compound & case & functional & Al-As distance (bond to the leaving group) [Å] & magnitude of the imaginary frequency [cm-1] \\
\hline
fourth transition state in the aqueous oxidation of the Al-As bond of AlCl2(H2O)-AsH2 (a cluster model of AlAs) by H2O2 & 3 further explicit waters, etchant at 1 mol/L, multistep oxidation; at this point: As-O forms, Al-As breaks and O-O breaks & B3LYP-D4/C-PCM & 2.981 & 524 \\